Calculated properties

dinickel silicide (Pnma, #62), vacancy-assisted Li migration, on Ni's site, paired with a vacancy of Ni, axes b < a < c by r²SCAN -> Bader charge of Li in the lowest-energy configuration 0.84 e, magnetic moment of Li in the lowest-energy state 0 μ_B, ground-state relaxation volume -2.9 Å^3, d_min(Li-Si) in the lowest-energy configuration 2.47 angstrom, d_min(Li-Ni) in the lowest-energy configuration 2.48 angstrom
glassy GeSe₂, reaction Se-Se + CH3OH → Se-OCH3 + H-Se of one molecule with one Se-Se bond, at one 2.35 Å bond picked as typical, with the attacked Se bonded to 1 Se and 1 Ge, and the leaving Se to 1 Se and 1 Ge at an angle of 100° to the bond by rev-vdW-DF2 on r2SCAN+rVV10 geometries (remark: the same calculation in r2SCAN+rVV10 missed its lab check on reaction energies; a learned potential made the glass) -> energy of the product minus that of the free molecule plus the empty glass 0.98 eV
wurtzite AlN (P63mc), W on Al's site, charge +2, 1 unpaired electron, no free-carrier scattering, 1e20 defects/cm³ by HSE06 (partly with r2SCAN force constants) + T-matrix and Boltzmann transport (remark: the same calculation in r2SCAN missed its lab check on dopants that give free carriers; the defect's scattering is probably a little low; leaves out scattering by the defect's spin or reorientation; from a small supercell, whose images affect the defect strongly; the force constants are rough) -> 300 K lattice thermal conductivity k_⊥c 88.8 W/(m K), κ_ph(300 K) along c 94.6 W/(m K)
low-density amorphous structure of InGaZnO₄ at 5.53 grams per cubic centimetre, O atom (bonded to 1 Ga and 3 Zn; 3.34 Å from the defect) at an O vacancy with one H 3.2 Å away (charge -1; as H on metal; the missing O was bonded to 3 In and 1 Ga; the metals nearest to the vacant site are Zn at 1.4 Å, In at 1.8 Å, In at 2.3 Å, Ga at 3.0 Å and Ga at 3.5 Å) by LAK on r2SCAN geometries (remark: such values missed their lab check; a learned potential made the glass; metals trap two of the electrons, and in HSE06 such forms are almost never as stable as charge +1; includes a lasting rearrangement of the glass) -> ¹⁷O C_Q 2.69 MHz
zinc-blende aluminum phosphide, substitutional Li impurity at the Al site by DD-RSH-CAM (remark: a charge may not be stable) -> zero-phonon transition energy for electron capture by the q = -1 defect 1.45 eV, Franck–Condon shift for electron capture at charge -1 0.34 eV, average phonon energy ⟨ħω⟩ for electron trapping at a defect of charge -1 42 meV, lower bound on the HR factor for electron capture at charge -1 8.2, classical ΔE_b for nonradiative electron capture at charge -1 0.88 eV, photoluminescence peak energy for radiative recombination of a conduction-band electron with the defect in charge state -1 1.10 eV
near-interface V_As plus H for Al₂O₃ on In-terminated InAs(001), 2.0 Å into the InAs from interface 1, the upper cation-terminated (001) face of InAs against Al2O3 by r²SCAN (remark: one site in one model; a nearby site is lower; a lower state of another sort isn't counted; includes a wider rearrangement of the stack; the defect moves or rebonds away from this site; its depth differs with its charge; not checked against measurements) -> reaction energy ΔE of passivation by atom exchange with H₂ molecules, for a Fermi level in the middle of the InAs band gap (ΔE < 0 if exothermic) 0.56 eV
one Xe atom on free-standing monolayer h-BN with a 13-atom hole (the three rings about one B) whose 9 rim atoms each carry one H, at the transition state for passing through by HSE06-D3(BJ) on r2SCAN+rVV10 geometries -> calculated band gap at Γ for a periodic sheet of 92 atoms 5.70 eV
Er-substituted Pbca Hf₀.₅Zr₀.₅O₂ (antipolar orthorhombic), Er/(all cations) = 6.25%, compensating O vacancy site fraction = 1.56%, clamped to the polar phase's (001) plane at 0% biaxial strain, in its own lowest orientation, one quasi-random Hf15Zr15Er2O63 cell by HSE06 on r2SCAN+rVV10 geometries (remark: not checked against measurements; 4f levels left out) -> shift of the highest occupied level from its position in the polar Pca2_1 film, using anion alignment -0.09 eV, CBM position referenced to the CBM of the polar Pca21 film, using anion alignment 0.03 eV
amorphous multicomponent oxide with In, Ga and Zn cations in a mole ratio of 1:4:1, hydroxyl's O at interstitial H (charge +1) by r2SCAN with half a core hole (remark: such values missed their lab check; a learned potential made the glass; some sites include a lasting rearrangement of the glass) -> mean O K-edge absorption onset over 32 sites (cross-section threshold 0.25 Mb, 1 eV broadening, calibrated to the measured ZnO peak) 533.95 eV, 32-site minimum of the O K-shell photoabsorption threshold E_th (0.25 Mb crossing, 1 eV smearing, calibrated to the experimental ZnO peak position) 532.93 eV, 32-site maximum of the O K-shell photoabsorption threshold E_th (0.25 Mb crossing, 1 eV smearing, calibrated to the experimental ZnO peak position) 534.59 eV, 1σ width of the distribution of O K-edge absorption onset energies over 32 sites 0.38 eV, ⟨E_onset⟩ of the O K edge (mean of 7 sites coordinated to 2 Ga, σ_abs = 0.25 Mb, broadening 1 eV, aligned to exp. ZnO peak) 534.21 eV, average O K-edge NEXAFS onset energy (6 sites each bonded to 1 Ga and 1 Zn, 0.25 Mb cross-section criterion, 1 eV broadening, aligned using the experimental ZnO peak) 534.10 eV
Ia-3 In₂O₃ with 9.5×10²⁰ As atoms/cm³ occupying 3.12% of the In positions, periodic array of neutral dopants, site beside 6 O, at the undoped r2SCAN lattice, site symmetry 1, no spin-orbit coupling by r²SCAN (remark: not checked against measurements; another form is close in energy, and other methods may prefer it) -> ΔE on doping of the lowest split VBM level -0.299 eV, spectral weight carried by the lowest component of the split valence band maximum 9 %, doping-induced shift of the second-lowest sublevel of the split valence band edge -0.114 eV, spectral weight carried by the second-lowest component of the split valence band maximum 21 %, shift on doping of the third-lowest level of the split valence band edge 0.057 eV, SW of the third-lowest valence-band-edge sublevel 60 %
diamond (carbon), pair made of O on a lattice site and Mg on a lattice site, charge +2, spin 1, about C3v symmetry by DD-PBE0 on HSE06 geometries -> integrated spin density summed over all C sites 1.87 electrons, integrated spin density summed over all Mg sites 0.13 electrons, integrated spin density summed over all O sites 0.00 electrons
gallium phosphide, pair made of a P-site vacancy and a substitutional Te impurity at the P site, charge 0, atom: Te with 4 Ga at 2.63 to 2.99 Å, part of the defect by r2SCAN ΔSCF (remark: such values missed their lab check, which had only other elements; one k-point can split like atoms by about 0.3 eV) -> Te 3d XPS chemical shift vs. Te on the P site (q = +1) -0.50 eV, Te 3d initial-state CLS vs. Te_P (q = +1) -0.43 eV, final-state screening term in ΔE_B(Te 3d) relative to Te_P(q = +1) -0.07 eV
silicon (100)-(2×1) surface with one NH₂ group and one hydrogen atom per dimer and the groups lined up on one side of the row, band of the symmetric N-H stretch of NH2 bonded to Si (2 modes per cell) at the reacting site before the step N-H* + Hf(NEtMe)4 → N-Hf(NEtMe)3* + HNEtMe, 1.2 nm² cell by PBEsol -> mean bond length ⟨r⟩ of the stretching bonds 1.024 angstrom
gas-phase conversion of MoCl₅ to MoBrCl₄ via protonolysis by HBr with release of HCl by transition-state theory with Eckart tunneling on ωB97M-V//ωB97X-D3(BJ) (remark: this method missed its lab check on rates) -> log10 of the per-collision reaction probability at 100 °C in the high-pressure limit -7.7, log10 of the per-collision reaction probability at 200 °C in the high-pressure limit -6.9, log10 of the per-collision reaction probability at 300 °C in the high-pressure limit -6.4, log10 of the per-collision reaction probability at 400 °C in the high-pressure limit -6.1
hexagonal La2O3 (P-3m1), Sb on La's site, net spin 0 μB at charge 0 and 1 μB at charge -1 by HSE06 (remark: one charge is never the lowest (negative U); the host also self-traps holes; such barriers missed their lab check, and real ones can be far lower) -> classical hole capture barrier at charge -1 from the configuration coordinate diagram 1.65 eV
amorphous In-Zn oxide (In:Zn = 1:2), In atom (with a share of the trapped electrons; neighbours O at 2.14, 2.15, 2.19 and 2.43 Å; nearest metal Zn at 2.61 Å; 1.64 Å from the defect) at an O vacancy (charge 0; the missing O was bonded to 1 In and 3 Zn; nearest metals Zn at 1.6 Å, In at 1.6 Å, Zn at 2.2 Å, Zn at 2.8 Å and In at 3.3 Å) by r2SCAN ΔSCF (remark: not checked against measurements; a learned potential made the glass; it may ionize in a larger cell) -> In 3d chemical shift in binding energy, referenced to the average of all In sites in the defect-free film -0.38 eV